Calculated properties

We ran derived from HSE06, and from the study of self-trapping (r2SCAN, with the carrier's self-interaction removed), with any spin-orbit correction on AgB<sub>3</sub>O<sub>5</sub> in P2<sub>1</sub>2<sub>1</sub>2, orthorhombic and found that its calculated conduction band minimum relative to the small hole polaron level, with any spin-orbit correction to E<sub>g</sub> is 2.57 eV.

When Dy12TiSi11O41 in Cm is calculated with derived from HSE06, and from the study of self-trapping (r2SCAN, with the carrier's self-interaction removed), with any spin-orbit correction (remark: 4f levels left out), the calculated conduction band minimum relative to the small hole polaron level, with any spin-orbit correction to E<sub>g</sub> is 1.92 eV.